{"compound": "bare Ir(111)", "system": "band of the skeletal bend at N bonded to two C and two Ir (mixed with the antisymmetric Ir-N stretch of N bonded to two C and two Ir; skeletal bend at Ir bonded to 9 Ir and N; the 2nd highest in wavenumber of 3 such; one mode per cell) at the reacting site before the step SiMe3* → SiMe2* + Me* (earlier: SiMe3(NMe2) dissociates at its bond to NMe2), 1.0 nm² cell", "method": "r2SCAN+rVV10", "contribution of the assigned motion to the band [%]": 45}
{"compound": "(101) surface of α-cristobalite SiO2 with 4.9 Q³ silanols/nm²", "system": "band of the Hf-O stretch of OH bonded to Hf and O (mixed with the skeletal bend at O bonded to Hf and O; one mode per cell) at the reacting site after the step O-HfCl3* + H2O2 → O-HfCl2(OOH)* + HCl (earlier: HfCl4 binds at O-H and loses Cl as HCl), 1.6 nm² cell", "method": "r2SCAN+rVV10", "remark": "the product may have lower forms; less sure, as it couples to atoms that were held", "contribution of the assigned motion to the band [%]": 47}
{"compound": "bare aluminum (111) substrate", "system": "band of the skeletal bend at CH bonded to two C (mixed with the bend of CH bonded to two C; the higher in wavenumber of 2 such; one mode per cell) at the reacting site after the step RuCp2 → Ru(C5H5)* + C5H5*, 1.1 nm² cell", "method": "r2SCAN+rVV10", "remark": "the product may have lower forms", "contribution of the assigned motion to the band [%]": 50}
{"compound": "β-Si3N4(0001) functionalized with NH2 at 6.0/nm² and NH at 6.0/nm²", "system": "band of the rock of NH2 bonded to Si (mixed with the bend of NH bonded to two Si; the lower in wavenumber of 2 such; one mode per cell) at the reacting site before the step N-MoF5* + N2H4 → N-MoF4(NHNH2)* + HF (earlier: MoF6 binds at N-H and loses F as HF; one surface proton had also moved), 1.5 nm² cell", "method": "r2SCAN+rVV10", "contribution of the assigned motion to the band [%]": 63}
{"compound": "α-Al2O3(0001) (hydroxylated, bridging OH: 15.3 nm⁻²)", "system": "band of the antisymmetric Hf-O stretch of O bonded to two Al and Hf (mixed with the bend of OH bonded to two Al; skeletal bend at Al bonded to six O; the lower in wavenumber of 2 such; one mode per cell) at the reacting site after the step O-H* + (O)2HfCl2* → (O)3HfCl* + HCl (earlier: HfCl4 binds at O-H and loses Cl as HCl, then the grafted group loses Cl as HCl to another O-H), 1.4 nm² cell", "method": "r2SCAN+rVV10", "remark": "the product may have lower forms; less sure, as it couples to atoms that were held", "contribution of the assigned motion to the band [%]": 31}
{"compound": "bare ruthenium (0001) substrate", "system": "band of the scissor of CH2 bonded to C and Ru (mixed with the antisymmetric deformation of CH3 bonded to Pt; C-C stretch of CH2 bonded to C and Ru; one mode per cell) at the reacting site after the step Pt(MeCp)Me3 → C9H15Pt* + H* (Pt(MeCp)Me3 dissociates at a C-H bond of the ring's methyl), 1.0 nm² cell", "method": "r2SCAN+rVV10", "remark": "the product may have lower forms", "contribution of the assigned motion to the band [%]": 52}
{"compound": "bare TiN(100)", "system": "band of the Mo-Cl stretch of Cl bonded to Mo and Ti (mixed with the motion of the slab's own bonds; 2 modes per cell) at the reacting site after the step MoO2Cl2 → MoO2Cl* + Cl*, 1.2 nm² cell", "method": "r2SCAN+rVV10", "remark": "the product may have lower forms; less sure, as it couples to atoms that were held", "contribution of the assigned motion to the band [%]": 35}
{"compound": "bare tungsten (110) substrate", "system": "band of the umbrella of CH3 bonded to N (mixed with the antisymmetric deformation of CH3 bonded to Si and W; 2 modes per cell) at the reacting site after the step SiMe3(NMe2) → SiMe3* + NMe2*, 1.1 nm² cell", "method": "r2SCAN+rVV10", "remark": "the product may have lower forms", "contribution of the assigned motion to the band [%]": 70}